Computed values

At the r2SCAN meta-GGA level, Rh5CuAl4 (P4/mmm) shows a reflectance (450 nm) of 51 %, a reflectance (550 nm) of 50 %, a reflectance (633 nm) of 54 % and a reflectance (650 nm) of 55 %. According to r2SCAN meta-GGA, AlTi3N2 (P63/mmc) has a reflectance (450 nm) of 57 %, a reflectance (550 nm) of 56 %, a reflectance (633 nm) of 59 % and a reflectance (650 nm) of 59 %. According to r2SCAN meta-GGA, La2Mg6Si3 (P-62m) has a reflectance (450 nm) of 53 %, a reflectance (550 nm) of 59 %, a reflectance (633 nm) of 60 % and a reflectance (650 nm) of 60 %. According to r²SCAN+U, CrRhO4 (I41md) has a reflectance (450 nm) of 25 %, a reflectance (550 nm) of 19 %, a reflectance (633 nm) of 20 % and a reflectance (650 nm) of 22 %. According to r2SCAN meta-GGA, CoRh2 (P-3m1) has a reflectance (450 nm) of 72 %, a reflectance (550 nm) of 76 %, a reflectance (633 nm) of 78 % and a reflectance (650 nm) of 79 %. According to r2SCAN meta-GGA, Zr2RhAu6 (C2/m) has a reflectance (450 nm) of 50 %, a reflectance (550 nm) of 53 %, a reflectance (633 nm) of 53 % and a reflectance (650 nm) of 53 %. At the r2SCAN meta-GGA level, Y3Mg3Zn2Ga (P-62m) shows a reflectance (450 nm) of 58 %, a reflectance (550 nm) of 62 %, a reflectance (633 nm) of 62 % and a reflectance (650 nm) of 62 %. At the r2SCAN meta-GGA level, Y3Rh9Sn3As2 (P-62m) shows a reflectance (450 nm) of 48 %, a reflectance (550 nm) of 50 %, a reflectance (633 nm) of 54 % and a reflectance (650 nm) of 55 %. At the r2SCAN meta-GGA level, MgNiSn (P4/nmm) shows a reflectance (450 nm) of 40 %, a reflectance (550 nm) of 31 %, a reflectance (633 nm) of 48 % and a reflectance (650 nm) of 51 %. According to r2SCAN meta-GGA, Ba2Au2Al (C2/m) has a reflectance (450 nm) of 47 %, a reflectance (550 nm) of 56 %, a reflectance (633 nm) of 56 % and a reflectance (650 nm) of 57 %. At the r2SCAN meta-GGA level, YScIr (C2/m) shows a reflectance (450 nm) of 40 %, a reflectance (550 nm) of 40 %, a reflectance (633 nm) of 57 % and a reflectance (650 nm) of 58 %. At the r2SCAN meta-GGA level, ordered Ba0.5Ca0.5Mg (P4/mmm) shows a reflectance (450 nm) of 61 %, a reflectance (550 nm) of 57 %, a reflectance (633 nm) of 54 % and a reflectance (650 nm) of 54 %. According to r2SCAN meta-GGA, Ba2AuIn4Ga3 (P-4m2) has a reflectance (450 nm) of 59 %, a reflectance (550 nm) of 59 %, a reflectance (633 nm) of 60 % and a reflectance (650 nm) of 60 %. According to r2SCAN meta-GGA, Y4AuGa3 (Pmm2) has a reflectance (450 nm) of 35 %, a reflectance (550 nm) of 48 %, a reflectance (633 nm) of 50 % and a reflectance (650 nm) of 50 %. At the r2SCAN meta-GGA level, TiZn6 (R-3m) shows a reflectance (450 nm) of 53 %, a reflectance (550 nm) of 41 %, a reflectance (633 nm) of 47 % and a reflectance (650 nm) of 48 %. According to r2SCAN meta-GGA, La3Al4Si2 (C2/m) has a reflectance (450 nm) of 44 %, a reflectance (550 nm) of 46 %, a reflectance (633 nm) of 52 % and a reflectance (650 nm) of 54 %.